Computed values

| crystal | space group | case | functional | remark | result |
|---|---|---|---|---|---|
| ordered Ga$_{0.25}$Al$_{0.75}$Sb$_{0.25}$As$_{0.75}$ | Pmm2, #25 | - | hybrid DFT (HSE06) | - | calculated band gap 1.4 eV |
| Sr$_2$ZrPdO$_6$ | Fm$\bar{3}$m, #225 | - | hybrid DFT (HSE06) | - | Poisson's ratio (Hill average) 0.264; longitudinal speed of sound in a polycrystal 7.169 km/s; transverse speed of sound in a polycrystal 4.062 km/s; elastic Debye temperature 574.0 K |
| LaAgIn2 | R3m | - | PET-OMAD-S (machine-learned potential) | without LO-TO splitting | highest zone-center phonon 133 cm-1 |
| thortveitite (Sc$_2$Si$_2$O$_7$) | - | P = 3 GPa | EV93 | - | calculated smallest direct gap 4.819 eV |